DFT results

With SevenNet-0 (machine-learned potential), we obtain for Sn3PtRu2Mg3 [P-62m] a mean atomic volume of 18.0 Å^3/atom.

With DFT-PBEsol, we obtain for Cd4ZnHgS4Se2 [Cm] a bulk elastic modulus of 60 GPa.

Calculations on Tl2W9Si16 [P1] (dopants on nearby sites) with SCAN+rVV10 (remark: doubtful: it includes the strain energy of another functional's geometry) yield an E(pair) − E(isolated defects) of -0.402 eV.

With DFT-PBEsol, we obtain for a manganese dopant on a chromium site in Cr2Ti [Fd-3m] (substitution level 1/16) a ΔE_sub of -0.46 eV.

With DFT-HSE06, we obtain for B substituting for C (site 3 of 3) in Zr8C4O3 [C2/m] (1 in 8) a density of states within about 0.4 eV of the Fermi energy of 0.251 states/eV per atom.

Calculations on strontium orthostannate (110) [Cmce] (7.8 Å thin film) with WC yield an ionisation energy of 4.87 eV.

With DFT-HSE06, we obtain for a bromine dopant on a fluorine site (2-fold site) in TiRb2F5 [P4/mmm] (substitution level 1/20) a net spin magnetisation per cell of 4 Bohr magnetons and a maximum local spin moment of 0.765 Bohr magnetons.

Calculations on Ti2RhS4 [C2/m] with r²SCAN-L yield a computed bandgap energy of 0.00 eV.